DFT results

- Hf<sub>2</sub>AlC MAX phase: SevenNet-0 (machine-learned potential) ΔH<sub>f</sub> -0.7 eV/atom
- Mg<sub>4</sub>AlSn (P4/mmm): HSE06 ΔH<sub>f</sub> 0.0 eV/atom
- TiTa<sub>2</sub>W<sub>3</sub>N<sub>6</sub> (P3m1): PET-OMat-S (machine-learned potential) ΔH<sub>f</sub> -0.8 eV/atom
- SrGe<sub>2</sub>Cl<sub>6</sub> (C2/m): LDA (remark: doubtful: it includes the strain energy of another functional's geometry) ΔH<sub>f</sub> -1.5 eV/atom
- ZnSi (P21/m): r²SCAN-L (remark: doubtful: it includes the strain energy of another functional's geometry) ΔH<sub>f</sub> 0.2 eV/atom
- GaGe<sub>5</sub> (P-3m1): vdW-DF3-opt2 ΔH<sub>f</sub> 0.2 eV/atom
- Na<sub>2</sub>LiSb (F-43m): r2SCAN ΔH<sub>f</sub> -0.6 eV/atom
- Nb<sub>4</sub>B<sub>2</sub>SnTe (P-6m2): LDA ΔH<sub>f</sub> -0.5 eV/atom
- HfNb<sub>2</sub>C<sub>2</sub> (Immm): HSE06 ΔH<sub>f</sub> -0.8 eV/atom
- Mg<sub>4</sub>RhPd (P4/mmm): AM05 (remark: doubtful: it includes the strain energy of another functional's geometry) ΔH<sub>f</sub> -0.4 eV/atom
- TiNbMo<sub>2</sub> (Pm): PET-OMat-S (machine-learned potential) ΔH<sub>f</sub> -0.1 eV/atom
- NbRh2 (P63/mmc): SevenNet-0 (machine-learned potential) ΔH<sub>f</sub> -0.5 eV/atom
- AlNbMo4 (P-3m1): PET-OMat-S (machine-learned potential) ΔH<sub>f</sub> -0.1 eV/atom
- In<sub>2</sub>Ga<sub>2</sub>P<sub>3</sub>As (R3m): LDA ΔH<sub>f</sub> -0.3 eV/atom
- CuAu-type CuGaSe<sub>2</sub>: LDA ΔH<sub>f</sub> -0.4 eV/atom; vs measured: CuGaSe2 (I-42d): formation enthalpy -316.6 kJ/mol
- PdPtAuCu<sub>2</sub> (Cm): LDA (remark: doubtful: it includes the strain energy of another functional's geometry) ΔH<sub>f</sub> -0.1 eV/atom
- RbCsAg<sub>4</sub>P<sub>2</sub> (I-4m2): r2SCAN ΔH<sub>f</sub> -0.2 eV/atom
- Y<sub>3</sub>Sc<sub>2</sub>GaN<sub>6</sub> (Cmmm): r2SCAN ΔH<sub>f</sub> -1.6 eV/atom
- YAu2Zn3 (P6/mmm): r²SCAN+rVV10 ΔH<sub>f</sub> -0.5 eV/atom
- Sc<sub>2</sub>IrAg (P4/mmm): MACE-MPA-0 (machine-learned potential) ΔH<sub>f</sub> -0.6 eV/atom
- Sc2InAl2N5 (R-3m): LDA (remark: doubtful: it includes the strain energy of another functional's geometry) ΔH<sub>f</sub> -1.5 eV/atom
- V4NbSi4 (I4/m): PET-OMat-S (machine-learned potential) ΔH<sub>f</sub> -0.1 eV/atom
- Be<sub>2</sub>HgZn<sub>3</sub>O<sub>6</sub> (P3m1): MS2 (remark: doubtful: it includes the strain energy of another functional's geometry) ΔH<sub>f</sub> -1.6 eV/atom
- PtRh<sub>4</sub>Ti<sub>5</sub> (P4/mmm): optB88-vdW ΔH<sub>f</sub> -0.8 eV/atom